First-principles data

DFT-PBE run on Ga2NAs [No. 156], +3% [11-20]/[1-100] shear strain finished: shear stress = 1.107 GPa
DFT-PBEsol run on Rh2Co4CuAl7 [Amm2], +1.8% shear strain between [100] and [010] (remark: doubtful) finished: shear stress = 2.422 GPa
PET-OMAD-S+D3(BJ) (machine-learned potential) run on WSnO5 [No. 6], +4.5% [001]/[010] shear strain finished: shear stress = 1.989 GPa
DFT-PBEsol run on Ge3Si2C [No. 8], +4.5% [001]/[010] shear strain finished: shear stress = 1.869 GPa